Calculated properties

We ran harmonic transition-state theory on r²SCAN+rVV10//rev-vdW-DF2 on TiO(CH₃CH(CH₃)O)2(ads) → TiO(CH₃CH(CH₃)O)(ads) + CH₃CH(CH₃)O(ads) on TiN(100) with N/Ti termination (remark: the same calculation in rev-vdW-DF2 missed its lab check on barriers) and found that its base-10 logarithm of the forward reaction rate constant in s⁻¹ at 200 °C is -8.4, its base-10 logarithm of the forward reaction rate constant in s⁻¹ at 300 °C is -4.7, its base-10 logarithm of the forward reaction rate constant in s⁻¹ at 400 °C is -2.2 and its lg(k_rev/s⁻¹) at 300 °C, site-normalised, unit coverages is 5.3.